Simulation summary

With r²SCAN on r²SCAN+rVV10 geometries, we obtain for an N atom (bonded to N and O, and to Ru of the surface) of intact adsorbed N2O on bare Ru(0001) surface (θ = 0.99 nm⁻²) (remark: at best metastable, as a reacted form is lower) a Bader effective charge of nitrogen in the ground state of 0.05 e, a Bader charge of N with the core hole (hole charge included) of -0.26 e and a change in adsorbate Bader electron population from the ground state to the core-hole state (overestimates electron transfer) of 0.94.
With r²SCAN on r²SCAN+rVV10 geometries, we obtain for an N atom (bonded to 2 C, and to Si of the surface) of intact adsorbed pyridine on clean Si0.5Ge0.5(100)-p(2×2) with buckled dimers (θ = 0.82 nm⁻²) (remark: one random arrangement of the alloy; less sure, as electrons probably drifted into a level that the hole pulls down) a Bader charge of N with the core hole (hole charge included) of -1.35 e and a change in adsorbate Bader electron population from the ground state to the core-hole state (overestimates electron transfer) of 0.52.
With r²SCAN on r²SCAN+rVV10 geometries, we obtain for a surface N atom (bonded to 5 Ti, and to Al of the adsorbate; 0.1 Å above the adsorbate-free surface's top heavy atom) beside intact adsorbed AlEt3 on clean (100)-oriented TiN surface (θ = 0.86 nm⁻²) a Bader effective charge of nitrogen in the ground state of -2.01 e and a Bader charge of N with the core hole (hole charge included) of -1.63 e.
With r²SCAN on r²SCAN+rVV10 geometries, we obtain for a surface N atom (bonded to H and 3 Al; donating an H bond to O; 1.7 Å below the surface's top heavy atom; one of 6 alike) of AlN(10-10), with one OH on each top Al and one H on each top N (remark: the surface is metastable, as it has a lower form) a Bader effective charge of nitrogen in the ground state of -2.07 e and a Bader charge of N with the core hole (hole charge included) of -1.61 e.
With r²SCAN on r²SCAN+rVV10 geometries, we obtain for an N atom (in C9H16HfN2; bonded to 2 C and Hf; accepting an H bond from O) of the adsorbed product of the step O-Hf(C5H5)(NMe2)2* + H → O-Hf(C5H5)(NMe2)(NMeCH2)* + H2 (earlier: HfCp(NMe2)3 binds at O-H and loses NMe2 as HNMe2) on silanol-terminated SiO2 (α-cristobalite, (101) face) with 4.9 single ≡Si–OH sites per nm² (θ = 0.61 nm⁻²) (remark: the product may have lower forms) a Bader effective charge of nitrogen in the ground state of -1.30 e, a Bader charge of N with the core hole (hole charge included) of -1.21 e and a change in adsorbate Bader electron population from the ground state to the core-hole state (overestimates electron transfer) of 0.14.
Calculations on an N atom (in a molecule with no bond to the surface; bonded to 2 H and C; accepting an H bond from O, donating an H bond to O) of intact adsorbed aniline on Si(100)-(2×1) slab with one OH at the same end of every dimer in a row and one H at the opposite end (θ = 0.85 nm⁻²) with r²SCAN on r²SCAN+rVV10 geometries yield a Bader effective charge of nitrogen in the ground state of -1.29 e, a Bader charge of N with the core hole (hole charge included) of -1.24 e and a change in adsorbate Bader electron population from the ground state to the core-hole state (overestimates electron transfer) of 0.12.
Calculations on an N atom (bonded to 2 C and Hf, and to Hf of the surface; N-C 1.47 to 1.48 Å, N-Hf 2.30 Å, N-surface Hf 2.45 Å) of intact adsorbed Hf(NMe2)4 on fluorinated monoclinic HfO2(-111), with 18.3 F per nm² (coverage 0.76 per nm²) with r²SCAN on r²SCAN+rVV10 geometries (remark: the surface is metastable, as it has a lower form; a bond of the surface opens) yield a Bader effective charge of nitrogen in the ground state of -1.27 e, a Bader charge of N with the core hole (hole charge included) of -1.20 e and a change in adsorbate Bader electron population from the ground state to the core-hole state (overestimates electron transfer) of 0.21.
With r²SCAN, we obtain for a F_N-Mg_Ga pair in GaN (charge +1, atom: N with 3 Ga at 1.91 to 1.92 Å and 1 Mg at 1.99 Å, 2.0 Å from the defect) a ground-state partial charge on nitrogen from Bader analysis of -1.73 e and a defect-induced change in the Bader charge on nitrogen of -0.12 e.
Calculations on a P_C-N_i pair in 4H-CSi [P6_3mc] (4H polytype, charge 0, on the C site with 4 Si at 1.88 to 1.90 Å, atom: N with 1 C at 1.44 Å and 3 Si at 1.65 to 2.06 Å, part of the defect) with r²SCAN yield a ground-state partial charge on nitrogen from Bader analysis of -1.88 e.
With r²SCAN, we obtain for a N_Ge-N_Ge pair in Ge (at the measured lattice, charge 0, atom: N with 3 Ge at 1.94 Å, part of the defect) a ground-state partial charge on nitrogen from Bader analysis of -1.38 e.
Calculations on a surface N atom (bonded to H and 2 Si; donating an H bond to O; 2.5 Å below the adsorbate-free surface's top heavy atom) beside reacted H2O (split into OH (on Si) and H (on N)) on amorphous Si3N4 with 4.3 F and 4.3 NH per nm² (θ = 0.86 nm⁻²) with r²SCAN on r²SCAN+rVV10 geometries (remark: one small patch, and a learned potential made the glass; the surface is metastable, as it has a lower form; other products may be lower) yield a Bader effective charge of nitrogen in the ground state of -2.01 e and a Bader charge of N with the core hole (hole charge included) of -1.59 e.
Calculations on an N atom (bonded to 2 Ru and Al of the surface) of adsorbed atomic N on bare RuAl(110) (coverage 1.00 per nm²) with r²SCAN on r²SCAN+rVV10 geometries yield a Bader effective charge of nitrogen in the ground state of -1.08 e, a Bader charge of N with the core hole (hole charge included) of -1.07 e and a change in adsorbate Bader electron population from the ground state to the core-hole state (overestimates electron transfer) of 0.98.